Task: estimate the HSE06 on r²SCAN geometries result for an added Co atom in a-Ge2As3Se5 (mean over cells' lowest sites) (remark: not checked against measurements; a learned potential made the glass; the guest binds to a flaw of the glass in some cells).
Answer: double donor level (2+/1+) above E_v 0.09 eV and transition level (1+/1−) above E_v 1.05 eV

Q: What does r2SCAN give for an added Au atom in a-SiO2 (charge +3, Fermi level at mid-gap, mean over cells' lowest sites) (remark: not checked against measurements; a learned potential made the glass; charge or spin leaves the guest in some cells; an electronic state is unsure)?
A: The E_sol vs. bulk Au is 11.27 eV and the formation energy with μ_Au set to the energy of an isolated Au atom is 7.84 eV.

Q: What does RPBE//rev-vdW-DF2 give for NH2 adsorbed on Mo(321) precovered with 1.2 C6H6 per nm² (1.67 nm² cell) (remark: the same calculation in rev-vdW-DF2 missed its lab check on clean surfaces; the clean surface's cell may differ in width)?
A: The ΔΔE_ads vs. clean surface (positive = weaker binding) is 0.06 eV.

Task: estimate the HSE06-D3(BJ)//r²SCAN+rVV10 with a ωB97M-V cluster correction result for the reaction Ge2H5* + H* → GeH2* + GeH4(g) (elimination from an adsorbed fragment; the group's GeH3 leaves with the other site's H, and its Ge atom bonds to that site) at the two atoms of one dimer (Ge-Ge2H5 and Ge-H) on (001)-oriented Si with an otherwise H-saturated 2×1 surface reconstruction (2.36 nm² cell) (remark: not checked against measurements).
Answer: E_act from the largest minimum-to-saddle rise 2.60 eV

Task: estimate the DD-RSH-CAM result for Ni on Al's site in MgAl2O4 spinel [Fd-3m] (remark: this method missed its lab check on levels).
Answer: zero-phonon line energy E_ZPL for capture of an electron by the defect with charge 0 5.88 eV, relaxation energy E_rel (electron capture, initial charge 0) 1.24 eV, mean phonon energy ħω for electron capture at q = 0 85 meV, HR factor S, lower limit (e⁻ capture, charge state 0) 14.7, configuration-coordinate crossing-point barrier for electron capture by the 0 charge state 4.32 eV and peak emission energy E_em for electron capture at charge 0 (if radiative) 4.64 eV

Q: What does r²SCAN-D4/SMD//B3LYP-D4 with 12 explicit outer waters give for the solution equilibrium [Ce(SO4)(H2O)7]^2+ + H2O <=> [Ce(SO4)(OH)(H2O)7]^+ + H^+ (water as solvent) (ligand, in any protonation state: sulfate) (remark: the same calculation in ωB97M-V/SMD missed its lab check; the method's mean absolute error on like measurements is 2.6 log units)?
A: The acid dissociation exponent at 25 °C is -0.7.

Q: What does HSE06 give for Co_i in HfZrO4 (HZO) [P21, no. 4] (an ordered alloy) (remark: this charge state isn't settled)?
A: The minimum Co–O interatomic distance in charge state -2 is 1.97 angstrom and the minimum Co–O interatomic distance in charge state -3 is 1.97 angstrom.

Task: estimate the r²SCAN+rVV10 result for the band of the Hf-Cl stretch of Cl bonded to Hf (the lower in wavenumber of 2 such; one mode per cell) at the reacting site after the step Ta-O-H* + HfCl4 → Ta-O-HfCl3* + HCl (earlier: TaCl5 binds at O-H and loses Cl as HCl, then H2O replaces the grafted group's Cl with OH, releasing HCl (four times)) on α-cristobalite SiO2(101) with 4.9 single silanols per nm² (1.6 nm² cell) (remark: the product may have lower forms; less sure, as it couples to atoms that were held).
Answer: band composition (share of the assigned motion) 71 %

Task: estimate the ωB97M-V//r²SCAN+rVV10 result for the etch step COF2(g) → COF (on 1 P) + F (on 1 Ga) (COF2 breaking its C-F bond) on bare GaP(110) (1.25 nm² cell) (remark: not checked against measurements; the path starts from an adduct; the saddle covers only a later part of the step; the saddle covers only part of the step).
Answer: reverse activation barrier, E_a,rev 0.69 eV

Task: estimate the HSE06 result for Y_Al in InAl3As4 [P-43m, no. 215] (an ordered alloy).
Answer: minimum Y–As interatomic distance in charge state 0 2.74 angstrom and displacement of Y from the lattice site in charge state 0 0.03 angstrom

Q: What does ωB97M-V/SMD//B3LYP-D4 give for the aqueous cleavage of the Si-O bond of Si(NH2)2(OH)-OSiH3 (a cluster model of silicon oxynitride) by H2PO4⁻ (3 further explicit waters, etchant at 1 mol/L, associative path) (remark: this method missed its lab check; the change with temperature is unreliable; probably overstates the barrier, as another protonated group would leave first)?
A: The largest free energy barrier at 80 °C measured from the reactants or any preceding on- or off-pathway minimum is 60.1 kJ/mol, the log10 of the Eyring rate constant per bond (s⁻¹) at 80 °C and 1 M etchant is 4.0, the largest free energy barrier at 160 °C measured from the reactants or any preceding on- or off-pathway minimum is 64.5 kJ/mol and the log10 of the Eyring rate constant per bond (s⁻¹) at 160 °C and 1 M etchant is 5.2.

Task: estimate the r2SCAN result for Al2O3/Al0.25Ga0.75N(0001) interface with a nearby oxygen vacancy (4.7 Å into the amorphous Al2O3 from interface 2, the N face, (000-1), of Al0.25Ga0.75N against Al2O3, total charge +1, reaction: H in the O vacancy → the vacancy + H on a nearby anion) (remark: one path at one site in one model; only H's modes are counted; not checked against measurements).
Answer: ΔZPE of the forward barrier for H -0.025 eV, ZPE correction to E_a,fwd with D in place of H -0.018 eV, ZPE(transition state) − ZPE(final state) for hydrogen -0.151 eV, zero-point shift of the backward barrier, ²H -0.107 eV, ZPE correction to ΔE_rxn with ordinary hydrogen (protium) 0.126 eV and ZPE correction to the reaction energy (D) 0.089 eV

Q: What does r²SCAN+rVV10 give for BCl3 adsorbed on AlN(0001), with OH on three in four of the top Al atoms and H2O on the rest (coverage 1.00 per nm², intact) (remark: not checked against measurements; the slab has an unscreened polarization field; the surface is metastable, as it has a lower form; a bond of the surface opens)?
A: The ΔE_ads (negative means binding) is -1.92 eV.

Task: estimate the r2SCAN result for Ar_i in FeSi-type ruthenium monosilicide [P213, no. 198].
Answer: Bader charge on Ar for defect charge state q = +2 -0.27 e and Bader charge on Ar for defect charge state q = +1 -0.27 e

Task: estimate the r2SCAN result for the Σ3 (111)[1-10] symmetric tilt GB of CsCl-prototype RhAl (pulled along its normal at 0 K with the lateral lattice held, 28-site bicrystal 4.2 Å across at its narrowest with boundaries 12 Å apart, 450 eV cutoff, strain counted from the clean bicrystal's length, tension positive).
Answer: axial stress at an applied strain of 12% 17.3 GPa

Task: estimate the result of a mean-field microkinetic model on optB88-vdW//rev-vdW-DF2 (worse than guessing on published processes) for thermal ALD, film: Mo5Si3, starting surface: Mo5Si3(110), Si-terminated, pulse sequence: MoF5, SiH4, H2 (doses: 10 Pa for 2 s then 100 Pa for 10 s then 100 Pa for 10 s, with 5 s purges) (remark: this model missed its lab check; growth from the precursor alone may be false; some by-products' volatility is assumed; saturation is unsure, as dense layers rebuild the surface; no growth of Mo5Si3; that may be false, as this functional puts deposition too far uphill).
Answer: net Mo atom uptake per ALD cycle at 100 °C 0.00 atoms/nm² and net Si atom uptake per ALD cycle at 100 °C 0.00 atoms/nm²